silicon (100)-(2×1) surface with one OH group and one hydrogen atom per dimer and the groups lined up on one side of the row, band of the Si-O stretch of O bonded to Mo and Si (mixed with the Mo-O stretch of O bonded to Mo and Si; bend of OH bonded to Si; one mode per cell) at the reacting site after the step O-H* + MoO2Cl2 → O-MoO2Cl* + HCl, cell area 1.2 nm² by PBEsol (remark: the product may have lower forms) → harmonic wavenumber 833 cm-1